The (100) surface of InAu3Sn (Pmmn) (7.4 Å film) was studied in LDA, where its work function Φ equals 4.70 eV.